Simulation summary

gaseous LaCp, name: (cyclopentadienyl)lanthanum; CCSD(T)//ωB97X-D3(BJ) (remark: not checked against measurements; spin-contaminated); vertical photodetachment energy of the anion 0.75 eV
gaseous TiI2, name: titanium diiodide; r2SCAN-D4//ωB97X-D3(BJ) (remark: not checked against measurements; a ground state's spin is unsure; probably a little low, as the bonds to iodine come out too short); vertical photodetachment energy of the anion 1.88 eV
gaseous IrCp(CO)(CNMe), name: carbonyl(cyclopentadienyl)(methyl isocyanide)iridium; PBE0-D3(BJ)//ωB97X-D3(BJ) (remark: not checked against measurements; the ion is at best metastable); vertical photodetachment energy of the anion 1.22 eV
gaseous Cu(acac)(CNMe), name: (acetylacetonato)(methyl isocyanide)copper; B2GP-PLYP-D3(BJ)//ωB97X-D3(BJ) (remark: not checked against measurements; the ion is at best metastable); vertical photodetachment energy of the anion 0.68 eV
gaseous Fe(acac), name: (acetylacetonato)iron; r2SCAN-D4//ωB97X-D3(BJ) (remark: not checked against measurements); vertical photodetachment energy of the anion 0.96 eV
gaseous LuI, name: lutetium monoiodide; B2GP-PLYP-D3(BJ)//ωB97X-D3(BJ) (remark: not checked against measurements; includes a large, rough spin-orbit shift; more diffuse functions might bind the anion more; probably a little low, as the bonds to iodine come out too short); vertical photodetachment energy of the anion 0.29 eV
gaseous SiEt2Cl2, name: dichlorodiethylsilane; ωB97M-V//ωB97X-D3(BJ) (remark: not checked against measurements; the ion is at best metastable); vertical photodetachment energy of the anion 2.08 eV
gaseous Rh(CO)(PF3), name: carbonyl(trifluorophosphine)rhodium; ωB97M-V//ωB97X-D3(BJ) (remark: not checked against measurements; unsure, as CCSD(T) disagrees); vertical photodetachment energy of the anion 2.65 eV
gaseous SiF3(NHtBu), name: (tert-butylamino)trifluorosilane; ωB97M-V//ωB97X-D3(BJ) (remark: not checked against measurements; the ion is at best metastable); vertical photodetachment energy of the anion 1.70 eV
gaseous Fe(CO)2(NO), name: dicarbonyl(nitrosyl)iron; ωB97M-V//ωB97X-D3(BJ) (remark: not checked against measurements; a ground state's spin is unsure; spin-contaminated; not a one-electron transition, so may not be a spectrum's first strong band); vertical photodetachment energy of the anion 2.05 eV
gaseous NbI, name: niobium monoiodide; PBE0-D3(BJ)//ωB97X-D3(BJ) (remark: not checked against measurements; a ground state's spin is unsure; probably a little low, as the bonds to iodine come out too short); vertical photodetachment energy of the anion 1.40 eV
gaseous hfac, name: the neutral radical of the hexafluoroacetylacetonato ligand; B2GP-PLYP-D3(BJ)//ωB97X-D3(BJ) (remark: not checked against measurements; spin-contaminated); vertical photodetachment energy of the anion 4.56 eV
gaseous CH2=CMeCOOMe, name: methyl methacrylate; CCSD(T)//ωB97X-D3(BJ) (remark: not checked against measurements; the ion is at best metastable); vertical photodetachment energy of the anion 0.05 eV
gaseous ScBr, name: scandium monobromide; B2GP-PLYP-D3(BJ)//ωB97X-D3(BJ) (remark: not checked against measurements); vertical photodetachment energy of the anion 1.25 eV
gaseous CF3C≡CF, name: tetrafluoropropyne; B2GP-PLYP-D3(BJ)//ωB97X-D3(BJ) (remark: not checked against measurements); vertical photodetachment energy of the anion 2.42 eV
gaseous RuO(OH)2, name: dihydroxooxoruthenium; r2SCAN-D4//ωB97X-D3(BJ) (remark: not checked against measurements); vertical photodetachment energy of the anion 1.97 eV
gaseous TaOBr, name: bromooxotantalum; ωB97M-V//ωB97X-D3(BJ) (remark: not checked against measurements); vertical photodetachment energy of the anion 2.06 eV
gaseous Bi(NMe2), name: (dimethylamido)bismuth; PBE0-D3(BJ)//ωB97X-D3(BJ) (remark: not checked against measurements); vertical photodetachment energy of the anion 1.05 eV
gaseous RuMeCl, name: chloro(methyl)ruthenium; CCSD(T)//ωB97X-D3(BJ) (remark: not checked against measurements); vertical photodetachment energy of the anion 2.17 eV
gaseous HfCpH, name: (cyclopentadienyl)hydridohafnium; CCSD(T)//ωB97X-D3(BJ) (remark: not checked against measurements); vertical photodetachment energy of the anion 0.50 eV
gaseous RhMeCl2, name: dichloro(methyl)rhodium; r2SCAN-D4//ωB97X-D3(BJ) (remark: not checked against measurements); vertical photodetachment energy of the anion 3.16 eV
gaseous HfBr(NMe2)3, name: bromotris(dimethylamido)hafnium; ωB97M-V//ωB97X-D3(BJ) (remark: not checked against measurements; the ion is at best metastable); vertical photodetachment energy of the anion 0.97 eV
gaseous C2H5, name: ethyl radical; B2GP-PLYP-D3(BJ)//ωB97X-D3(BJ) (remark: not checked against measurements; more diffuse functions might bind the anion more; the ion is at best metastable); vertical photodetachment energy of the anion 0.07 eV
gaseous B(NH3), name: ammineboron; CCSD(T)//ωB97X-D3(BJ) (remark: not checked against measurements); vertical photodetachment energy of the anion (loosely associated fragments) 1.91 eV
gaseous ZrCl(OMe)3, name: chlorotrimethoxozirconium; B2GP-PLYP-D3(BJ)//ωB97X-D3(BJ) (remark: not checked against measurements; the ion is at best metastable); vertical photodetachment energy of the anion 1.35 eV
gaseous IrCp(CO)(PH3), name: carbonyl(cyclopentadienyl)(phosphine)iridium; B2GP-PLYP-D3(BJ)//ωB97X-D3(BJ) (remark: not checked against measurements; the ion is at best metastable); vertical photodetachment energy of the anion 1.06 eV
gaseous ZnEt2(OH2), name: aquadiethylzinc; r2SCAN-D4//ωB97X-D3(BJ) (remark: not checked against measurements; the ion is at best metastable); vertical photodetachment energy of the anion (loosely associated fragments) 0.74 eV
gaseous Ir(MeCp)(CO), name: carbonyl(methylcyclopentadienyl)iridium; PBE0-D3(BJ)//ωB97X-D3(BJ) (remark: not checked against measurements); vertical photodetachment energy of the anion 1.69 eV
gaseous V(SH)4, name: tetrakis(sulfanyl)vanadium; B2GP-PLYP-D3(BJ)//ωB97X-D3(BJ) (remark: not checked against measurements; spin-contaminated); vertical photodetachment energy of the anion 2.94 eV
gaseous CoF(NH2), name: amidofluorocobalt; r2SCAN-D4//ωB97X-D3(BJ) (remark: not checked against measurements); vertical photodetachment energy of the anion 1.72 eV
gaseous Hf(OH), name: hydroxohafnium; B2GP-PLYP-D3(BJ)//ωB97X-D3(BJ) (remark: not checked against measurements; not a one-electron transition, so may not be a spectrum's first strong band; more diffuse functions might bind the anion more; the ion is at best metastable); vertical photodetachment energy of the anion -0.03 eV
gaseous GaH3(NMe3), name: trihydrido(trimethylamine)gallium; r2SCAN-D4//ωB97X-D3(BJ) (remark: not checked against measurements; the ion is at best metastable); vertical photodetachment energy of the anion (loosely associated fragments) 1.20 eV